First-principles data

B3LYP-D4/C-PCM with 12 explicit outer waters run on [VO(H₂PO₄)(H₂O)₄]⁺ in aqueous solution, octahedral, doublet, ligand bound by 1 phosphoryl O, protonated at phosphoryl O ×2; ligand, in any protonation state: phosphate finished: mean bond length from V to the ligand's phosphoryl O = 1.977 Å, mean bond length from V to oxo = 1.584 Å, mean bond length from V to water = 2.147 Å, number of hydrogen bonds donated to the outer waters = 8, number of hydrogen bonds accepted from the outer waters = 3